r²SCAN run on FO12Sn5Ta3 (P63/m, #176) finished: calculated band gap Eg = 2.89 eV